First-principles data

- F6NS2Sb in C2/m: HSE06 computed band gap 3.43 eV
- Pb2Se4Si in P2_1/c: HSE06 computed band gap 2.20 eV